When Ge3Se2S4 [P-1] is calculated with PBE+D3(BJ) (remark: doubtful: the gap is so narrow that the bands may be inverted), the effective mass of electrons is 0.28 m_0.